Computed values

When trigonal PbP$_{2}$O$_{6}$F$_{2}$ (#147) is calculated with HSE06+BSE, the lowest direct exciton binding energy is 1.806 eV, the spectral position of the lowest-energy bright exciton is 3.007 eV and the 589 nm refractive index with excitonic contributions included is 1.831. We ran G0W0+BSE on monoclinic C$_{2}$H$_{6}$Zn (#14) (under 6 GPa) and found that its lowest direct exciton binding energy is 0.796 eV and its 589 nm refractive index with excitonic contributions included is 2.001. When trigonal ZrAs$_{2}$O$_{6}$F$_{2}$ (#164) (under uniaxial strain of -2.4% in the [0001] direction) is calculated with G0W0+BSE, the lowest direct exciton binding energy is 1.288 eV, the spectral position of the lowest-energy bright exciton is 6.546 eV and the 589 nm refractive index with excitonic contributions included is 1.709. We ran HSE06+BSE on monoclinic C$_{3}$H$_{9}$ClSi (#11) and found that its lowest direct exciton binding energy is 1.604 eV, its spectral position of the lowest-energy bright exciton is 5.644 eV and its 589 nm refractive index with excitonic contributions included is 1.696.